{"formula": "SrAuBi", "sg": "P63mc", "xc": "DFT-PBEsol", "calculated VBM–CBM gap [eV]": 0.00}
{"formula": "ZrSnS4", "sg": "I-4", "xc": "PET-OMat-S (machine-learned potential)", "C44 [GPa]": 8.42, "highest Gamma-point phonon wavenumber of the calculated cell [cm^-1]": 366.9, "Poisson's ratio (Voigt–Reuss–Hill average)": 0.236, "longitudinal acoustic velocity (polycrystalline average) [km/s]": 2.400, "aggregate shear-wave velocity VS [km/s]": 1.411, "elastic Debye temperature θD [K]": 147.0}
{"formula": "In2Ga2AsPSb2", "sg": "P2", "case": "1 + 1 superlattice", "xc": "DFT-r2SCAN", "mean nearest-neighbour (NN) distance of phosphorus for a coordination number of 4 [Å]": 2.522, "mean nearest-neighbour (NN) distance of arsenic for a coordination number of 4 [Å]": 2.589}
{"formula": "MnCo6Pt", "sg": "Pmm2", "xc": "MACE-MPA-0 (machine-learned potential)", "mean atomic volume [Å^3/atom]": 11.9}